Calculated properties

formula	space group	system	functional	result
monoclinic CH5NO2	Pc	under 2 GPa pressure	r2SCAN+D3(BJ)	lowest Γ-point phonon frequency excluding acoustic modes (imaginary reported as negative) 53.87 cm-1
trigonal In4NP3	P3m1	-	r²SCAN	lowest Γ-point phonon frequency excluding acoustic modes (imaginary reported as negative) 43.12 cm-1
orthorhombic BaSr2CaO4	Cmmm	-1.6% biaxial strain parallel to (001)	GGA-PBEsol	lowest Γ-point phonon frequency excluding acoustic modes (imaginary reported as negative) 84.01 cm-1; average ε∞ 4.059; orientationally averaged refractive index in the long-wavelength limit 2.015
rhombohedral SrZnAsI	R-3m	-	r2SCAN+D3(BJ)	lowest Γ-point phonon frequency excluding acoustic modes (imaginary reported as negative) 27.93 cm-1